DFT results

## La$_2$Y$_2$SbBi$_3$ [P4/mmm, #123], 1 + 1 superlattice
PET-OMAD-S+D3(BJ) (machine-learned potential) results
bulk modulus K: 50 GPa